Within AFQMC on cohesion (with the RPA's size correction), Sr2Zn3As2O2 in I4/mmm, no. 139 is found to have an atomisation energy per atom calculated with AFQMC of 3.54 eV/atom and a relative correlation contribution to the cohesive energy of 43 %.